{"formula": "BeZn3S2Se2", "sg": "R3m", "xc": "r²SCAN+D3(BJ)-ATM", "hole effective mass m_h* harmonically averaged over directions [m_0]": 0.409}
{"formula": "Mg2AuAg", "case": "(110) film, about 9 Å thick", "xc": "DFT-HSE06", "computed band gap [eV]": 0.00}
{"formula": "hexagonal GaNiV(11-20)", "sg": "No. 187", "case": "10.1 Å thick film", "xc": "DFT-r2SCAN", "surface formation energy [J/m2]": 2.16}
{"formula": "orthorhombic Cu4AgPtNi2", "sg": "No. 25", "xc": "DFT-HSE06", "average volume per atom [Å³/atom]": 12.7}
{"formula": "UPb2TeO8", "sg": "P21/c", "case": "neutral O vacancy (site 2 of 4), 24-atom cell, from the pure elements", "xc": "DFT-HSE06", "formation energy E_f [eV]": 2.92}
{"formula": "tetragonal CuCeOTe(100)", "sg": "No. 129", "case": "4.0 Å thick film", "xc": "DFT-HSE06", "magnetic moment [Bohr magnetons per atom]": 0.25}
{"formula": "tetragonal In5RhCe", "sg": "No. 123", "case": "cobalt at the rhodium position, sublattice concentration 1/4", "xc": "DFT-PBEsol", "substitution energy E_sub [eV]": 1.18}
{"formula": "CaMoSiO5", "sg": "C2/c", "case": "In substituting for Si, 1 in 4", "xc": "DFT-r2SCAN", "total spin moment m_s of the cell [μ_B]": 7, "highest spin moment of any atom [μ_B]": 1.153}
{"formula": "triclinic Ga3In4As3Sb4", "sg": "No. 1", "case": "tellurium at the arsenic position (next to 4 In), sublattice concentration 1/6", "xc": "PET-MAD-S 1.6 (machine-learned potential)", "substitution energy E_sub [eV]": -0.07}
{"formula": "In3GaN4", "sg": "P3m1", "case": "Si substituting for N (site 2 of 4), 1 in 16", "xc": "DFT (LDA)", "remark": "doubtful: it includes the strain energy of another functional's geometry", "substitution energy E_sub [eV]": 3.77}
{"formula": "tetragonal Co2CaBP", "sg": "No. 107", "xc": "SevenNet-l3i5 (machine-learned potential)", "stiffness matrix element C44 [GPa]": 28.01, "ν (Hill average)": 0.285, "longitudinal sound speed in the polycrystalline material [km/s]": 5.351, "isotropic aggregate V_S [km/s]": 2.933, "Θ_D (elastic) [K]": 407.7}
{"formula": "BaAgSbSe3", "sg": "P21/m", "case": "(010) surface, 10.6 Å film", "xc": "BLYP", "remark": "doubtful: it includes the strain energy of another functional's geometry", "surface formation energy [J/m2]": 0.27}
{"formula": "Rb2KTaNb2O9", "sg": "P3m1", "xc": "MACE-MPA-0 (machine-learned potential)", "energy of mixing ΔE_mix (reference states: Rb2KNb3O9 and Rb2KTa3O9, both in space group P3m1) [meV atom⁻¹]": 1.494}
{"formula": "rhombohedral InTi2N", "sg": "No. 166", "case": "tin at the indium position, sublattice concentration 1/7", "xc": "r²SCAN+SOC", "density of electronic states g(E) within roughly 0.4 eV on either side of the Fermi level [states/eV per atom]": 0.578}
{"formula": "monoclinic BiMoTi4(010)", "sg": "No. 12", "case": "5.1 Å thick film", "xc": "DFT-PBEsol", "surface formation energy [J/m2]": 1.96}
{"formula": "rhombohedral Hg4CdSe2Te3", "sg": "No. 160", "xc": "DFT-PBEsol", "Hill shear modulus [GPa]": 13.74, "VRH Young's modulus [GPa]": 37.38, "stiffness matrix element C11 [GPa]": 67.53, "stiffness matrix element C12 [GPa]": 35.41, "stiffness matrix element C13 [GPa]": 30.82, "stiffness matrix element C33 [GPa]": 72.24}